Calculated properties

We ran ωB97M-V//r2SCAN+rVV10 on HBr adsorbate on OCH3-modified α-cristobalite SiO2(101) (OCH3: 4.9 nm⁻²) (non-dissociative adsorption, θ = 0.61 nm⁻²) (remark: not checked against measurements; distant slab atoms move, so it may depend on the cell's size; at best metastable, as a reacted form is lower in r2SCAN+rVV10) and found that its Ead (negative values indicate attraction to the surface) is -0.29 eV.